Calculated properties

Formula & Symmetry & Case & Functional & Remark & Mean electron mass [m_e] & measured \\
\hline
β-tridymite silicon(IV) oxide & P63/mmc & - & PBE+D3(BJ) & - & 0.59 & SiO2 (amorphous): electron mass = 0.5 m_e (film, tunnelling effective mass, thermally grown thin oxide, Fowler-Nordheim tunnelling) \\
ordered W0.75Mo0.25O3 & P4 & under biaxial strain of -3% in the (001) plane & PW91+U & doubtful & 0.31 & - \\
Ga3P2As & P3m1 & (0001) biaxial strain, ε_∥ = +1.6%, ε_⊥ = 0 & PBE+D3 & - & 0.09 & - \\
LaTaO4 & P-4m2 & - & AM05 & - & 0.82 & - \\
cubic perovskite strontium zirconium trioxide & - & - & r2SCAN meta-GGA & - & 0.51 & - \\
Ag2TaNbO6 & R3 & (0001) biaxial strain, ε_∥ = +4.5%, ε_⊥ = 0 & optB86b-vdW & - & 0.65 & - \\
MgSnO3 (magnesium metastannate) & C2/m & - & DFT (PBEsol) & - & 0.28 & - \\
Mg2SiGeO6 & Cm & - & DFT (PBE) & - & 0.37 & - \\
AgCoOS & R3m & - & DFT (PBE) & doubtful: the gap is so narrow that the bands may be inverted & 0.34 & - \\
Ge4S2SeTe & Pm & +3% biaxial strain in the (001) plane, other dimensions held & GLLB-SC & - & 0.30 & - \\
SrGa2As2 & P21/c & -3% biaxial strain in the (001) plane & DFT (PBE) & - & 0.29 & - \\
BaSnTi2O6 & Pmm2 & - & DFT (PBE) & doubtful & 1.27 & - \\